Computed values

With r²SCAN, we obtain for a neutral Ge vacancy (6-fold site) in SnGe3Si2N8 (space group C2/m) (28-atom cell) a M$_{tot}$ per cell of 4 Bohr magnetons and a largest atomic spin magnetic moment of 0.598 Bohr magnetons.
With LAK, we obtain for Ag$_2$BeSiSe$_4$ (space group I$\bar{4}$) an E$_{onset}$ (α = 10 μm⁻¹) of 3.073 eV, a reflectance R at λ = 589 nm of 22.00 %, a refractive index at a wavelength of 589 nm of 2.767, an extinction coefficient k at 589 nm of 0.005, a refractive index at a wavelength of 193 nm of 2.253 and an extinction coefficient k at 193 nm of 1.476.
Calculations on the point defect $\mathrm{Hf_{Pd}}$ (site 1 of 3) in palladium(II) selenide (space group P4$_2$/m) (1 in 16) with r2SCAN+SOC (remark: doubtful: it includes the strain energy of another functional's geometry) yield a ΔE$_{sub}$ of -2.47 eV.
With HSE, we obtain for the (001) face of In$_2$Ba$_4$O (space group I4$_1$/amd) (22.8 Å film) a calculated E$_{gap}$ of 0.00 eV.
With vdW-DF3-opt2, we obtain for Ti$_2$MgC (space group P6$_3$/mmc) (remark: doubtful: it includes the strain energy of another functional's geometry) a formation energy per atom of -0.52 eV/atom.
Calculations on the neutral point defect $\mathrm{Te_{i}}$ in LuCsTe$_2$ (space group R$\bar{3}$m) (28-atom cell, from the pure elements) with PET-OMat-S (machine-learned potential) yield an energy of formation of 1.45 eV.
Calculations on a neutral V vacancy in TaVRh6 (space group P4/mmm) (32-atom cell) with HSE yield a DOS near E$_F$ (about ±0.4 eV) of 0.496 states/eV per atom.
Calculations on the neutral point defect $\mathrm{Co_{Mo}}$ (site 1 of 4) in CoMo$_{15}$ (space group Pm$\bar{3}$m) (32-atom cell) with PBEsol+DMFT yield a long-time d-shell moment in the paramagnet (maximum over sites) of 0.921 Bohr magnetons and a highest instantaneous on-site magnetic moment of the d electrons of 1.761 Bohr magnetons.